Compound	Space group	Case	Method	Remark	Static dielectric constant
Mg2HgO3	P42/mmc, no. 131	-	PBEsol	doubtful	10.0
CsRb2MgBr5	Immm	-	r²SCAN+D3(BJ)	-	6.1
Sr2IrH5	I4mm, no. 107	-	PBEsol+D3(BJ)	doubtful	13.6
BeZn5SSe5	Pm, no. 6	at 1 gigapascals	r2SCAN	-	9.0
Au4H4SeS3	Cm, no. 8	-	r²SCAN+D3(BJ)	-	6.6
CsRbTe	F-43m	-	PBEsol	-	6.2
ZnAlNO	Pmc21	-	r2SCAN	-	9.0
CsK2AsO4	I-42m, no. 121	-	r²SCAN+D4	-	10.1
CaMg5As4	P-3m1, no. 164	-	PBEsol	doubtful	19.5
Y2InCu3O6	C2/m, no. 12	at 8 gigapascals	r2SCAN	-	9.4
KInS2	I-4m2	-	PBEsol	-	10.7
Zn6SeTe5	P-4m2, no. 115	-	PBEsol	doubtful	11.5